## tetragonal Ta2Si (ditantalum silicide) (No. 140), freestanding [110]-oriented nanowire, 0.65 nm in diameter,, 18 atoms per unit cell, composition Ta12Si6, T = 300 K, transport along the wire axis
RPBE on rescaled r2SCAN geometries results
remark: not checked against measurements; gapped, so only thermal carriers conduct and the value is very unsure
ballistic Landauer conductance: 0.782 G₀
specific ballistic conductance G_b/A: 0.180 ×10¹⁵ S/m²
ballistic conductance per unit area relative to bulk: 0.453
electrical conductivity normalized to the bulk value for the same constant relaxation time: 0.320
fraction of the ballistic conductance carried by the more conductive spin channel: 50 %